DFT results

BLYP gives wurtzite MgTe (P63mc) a theoretical smallest direct gap of 2.580 eV. In the lab, it shows a band gap of 3.49 eV (β, wurtzite, direct).
rSCAN gives TiGeO4 (Cmmm) a theoretical smallest direct gap of 1.639 eV.
HSEsol predicts that MgCdZnTe3 (R3m) has a theoretical smallest direct gap of 1.932 eV, a hole mass (harmonic mean over directions) of 0.303 m_e, a shear modulus (Hill average) of 16.17 GPa, a Young's modulus (Hill average) of 43.21 GPa, an elastic constant C11 of 66.06 GPa and an elastic constant C12 of 33.48 GPa.
SCAN+rVV10 gives Sr2OI2 (Ibam) ((100)-plane biaxial strain: +2%) a theoretical smallest direct gap of 3.796 eV.
HSE06+D3(BJ) gives Al2TeSe (R3m) a theoretical smallest direct gap of 2.075 eV.
HSE06+D3(BJ) predicts that SiSe2 (I4/mcm) has a theoretical smallest direct gap of 2.361 eV and an energy relative to the I-42d structure of 44.86 meV/atom.
DD-r2SCANH predicts that Mg4Cl3FAt4 (I-42m) has a theoretical smallest direct gap of 3.516 eV.
DFT-HSE06 predicts that In2GaAs3 (P3m1) has a theoretical smallest direct gap of 0.382 eV.
vdW-DF3-opt1 gives half-Heusler TiFeTe a theoretical smallest direct gap of 1.413 eV.
DFT-r2SCAN predicts that Be3Zn2SeTe4 (R3m) (-1.5% axial strain in the [11-20] direction) has a theoretical smallest direct gap of 1.599 eV.
ωB97X gives magnesite (MgCO3) (-3% axial strain in the [1-100] direction) a theoretical smallest direct gap of 13.02 eV.
DFT-PBEsol gives KBa2TlI6 (R3) a theoretical smallest direct gap of 3.862 eV.
DFT-HSE06 predicts that InAl2P3 (P3m1) (at 1 GPa) has a theoretical smallest direct gap of 2.841 eV.
DFT-HSE06 gives Cs2LiInF6 (P-3m1) a theoretical smallest direct gap of 7.810 eV.
optB88-vdW gives ScIn2AuO6 (P-1) a theoretical smallest direct gap of 1.690 eV.
DFT-HSE06 gives KB3S5 (P1) (-2.4% axial strain in the [010] direction) a theoretical smallest direct gap of 3.546 eV, an energy relative to the unstrained cell of 5.283 meV/atom and a uniaxial stress, positive in tension of -3.351 GPa.
DFT-HSE06 predicts that SrTiP2O8 (C2/m) has a theoretical smallest direct gap of 4.407 eV.
HISS predicts that Na2AgBi (Cmcm) has a theoretical smallest direct gap of 1.156 eV and a hole mass (harmonic mean over directions) of 0.399 m_e.
DFT (LDA) predicts that Mg2Zn2SeTe3 (P-4m2) (on the lattice of Cd2Zn2SeTe3) has a theoretical smallest direct gap of 1.573 eV.
HISS gives Rb5KO2Te (P4/mmm) a theoretical smallest direct gap of 1.663 eV, a shear modulus (Hill average) of 6.29 GPa, a Young's modulus (Hill average) of 16.93 GPa, an elastic constant C11 of 31.16 GPa, an elastic constant C12 of 8.13 GPa and an elastic constant C13 of 15.23 GPa.
DFT-PBEsol gives Si5Ge (P3m1) a theoretical smallest direct gap of 1.373 eV.
r2SCAN+D3(BJ) predicts that 1T-SnS2 ((10-10)-plane biaxial strain: -0.8%) has a theoretical smallest direct gap of 2.249 eV. In the lab, unstrained SnS2 (CdI2 type (C6), P-3m1) shows a smallest direct gap of 2.88 eV (direct transition, optical absorption).
HSE12 gives ScInAlN3 (P3m1) (-2.25% strain along [1-100], no Poisson relaxation) a theoretical smallest direct gap of 3.777 eV.
DFT-HSE06 gives SrGa2O4 (Fd-3m) a theoretical smallest direct gap of 4.073 eV.